HfTi2MoN4 in P2/m
functional: DFT-PBEsol
remark: doubtful: the cell and its end members may not have kept one structure
alloy formation enthalpy from the R-3m parent compounds Ti3MoN4 and Hf3MoN4: 11.94 meV/atom